NbF$_{5}$* scission to NbF$_{4}$* + F* on Si-terminated NbSi$_{2}$ (10-12) precovered by 13.7 F nm⁻², supercell area of 1.53 nm²
functional: rev-vdW-DF2
remark: this method missed its lab check on clean surfaces' barriers; the surface itself rearranges; the layer rearranges into a higher form than its reference, and a lower one may exist; may include a further rebuilding of the surface; no saddle, and the path may rise further
E$_{max}$ of the proposed path vs. gas-phase reactant: 2.31 eV